CuTl5Se8 in P-42m | PET-MAD-S 1.6 (machine-learned potential) | incompressibility: 29 GPa